Simulation summary

Co3Cu4Ni (Pm) | hybrid DFT (HSE06) (remark: doubtful: it includes the strain energy of another functional's geometry) | mixing energy relative to Co3Ni5 and Co3Cu5 in the P2/m structure: 5.355 meV per atom
Rb2KCu3As2 (R-3m) | hybrid DFT (HSE06) | heat of formation: -0.38 eV per atom
Zr3Nb2MoN6 (P-6m2), vanadium incorporated on the Nb sublattice, 1 of 8 replaced | HISS | near-Fermi-level density of states (DOS, window half-width ≈ 0.4 eV): 0.312 states/eV per atom
HgGa4As4Se (R3m), S substituting for Se, 1 in 4 | DFT (r2SCAN) | lattice parameter a: 4.041 Å | unit-cell edge length c: 50.34 Å | mean distance between the dopant and its 4 nearest neighbours: 2.538 Å | relative change in volume per atom: -0.609 %
RhAu8 (100) surface (I4/mmm), film thickness 8.6 Å | hybrid DFT (HSE06) (remark: doubtful) | workfunction: 4.98 eV
SnGeSi3 (C2/m), neutral missing Si atom (next to 1 Ge and 3 Sn), vs. pure elements, 30 atoms/cell | DFT (LDA) | defect formation enthalpy ΔH_f: 1.27 eV
YMn2GeSi (I4mm) | hybrid DFT (HSE06) (remark: doubtful: it includes the strain energy of another functional's geometry) | heat of formation: -0.34 eV per atom
In3AlN3P (010) surface (Cm), film thickness 7.1 Å | hybrid DFT (HSE06) | ionization potential: 4.51 eV
Ti3Ni5 (110) surface (P4/mmm), film thickness 6.5 Å | DFT-PBEsol | surface energy γ: 2.06 J m-2
ZnCdGe2P2As2 (C2) | DFT-PBEsol | electron band mass: 0.04 m0
Ta2Pt9Ag (P4/mmm), neutral missing Ta atom, supercell size: 24 atoms | SCAN+rVV10 | near-Fermi-level density of states (DOS, window half-width ≈ 0.4 eV): 0.673 states/eV per atom
Pd4Cu3Sn2 (C2/m), neutral antisite Sn on the Cu sublattice (next to 8 Pd and 4 Sn), supercell size: 36 atoms | HISS | near-Fermi-level density of states (DOS, window half-width ≈ 0.4 eV): 0.274 states/eV per atom
CrPd9Ag2 (P4/mmm) | DFT (r2SCAN) (remark: not the ground state) | near-Fermi-level density of states (DOS, window half-width ≈ 0.4 eV): 1.016 states/eV per atom | spin polarisation in the vicinity of the Fermi level: 26.16 % | max. atomic spin moment m_s: 3.260 μ_B
K4NaAt5 (R-3m) | DFT (LDA) | calculated largest energy gap near the Fermi level: 2.628 eV | calculated energy gap between occupied and unoccupied states: 2.628 eV
Mn2Ir9Rh (P4/mmm) | MGGAC | near-Fermi-level density of states (DOS, window half-width ≈ 0.4 eV): 1.001 states/eV per atom | spin polarisation in the vicinity of the Fermi level: 25.51 % | max. atomic spin moment m_s: 3.586 μ_B
CsLiMgS2 (C2/m), neutral missing S atom (5-fold site), vs. pure elements, 30 atoms/cell | hybrid DFT (HSE06) (remark: doubtful: it includes the strain energy of another functional's geometry) | defect formation enthalpy ΔH_f: 4.54 eV
Mg3Au2Ag2 (R-3m), (0001) surface, 6.7 Å film | DFT (r2SCAN) | average nearest-neighbour interatomic distance: 2.658 Å | vertical distance between the film's topmost and bottommost nuclei: 5.280 Å | minimum atomic pair distance r_min: 2.640 Å
NpS (001) surface (Fm-3m), film thickness 5.4 Å | MACE-MPA-0 (machine-learned potential) | surface energy γ: 0.82 J m-2
Sc4RhAu2Ag (R-3m) | DFT (r2SCAN) | lattice parameter a: 4.740 Å | unit-cell edge length c: 23.16 Å | theoretical density: 8.669 g/cm³ | average nearest-neighbour interatomic distance: 2.833 Å | minimum atomic pair distance r_min: 2.769 Å
TiMo2Ge6 (C222) | HSEsol | near-Fermi-level density of states (DOS, window half-width ≈ 0.4 eV): 0.263 states/eV per atom
Ag2AuVS4 (I-42m) | DFT-PBEsol (remark: without LO-TO splitting) | top zone-centre optical mode: 436 cm^-1
Ag10In3SnSb2 (Pm), neutral interstitial O atom, vs. pure elements, 32 atoms/cell | OFR2 (remark: doubtful: it includes the strain energy of another functional's geometry) | defect formation enthalpy ΔH_f: -1.24 eV
TiV2MoN4 (P3m1), neutral missing Mo atom, vs. pure elements, 32 atoms/cell | DFT-PBEsol | defect formation enthalpy ΔH_f: 3.16 eV
Fe2Ni3Cu (P4/mmm), (110) surface, 5.3 Å film | hybrid DFT (HSE06) | workfunction: 4.39 eV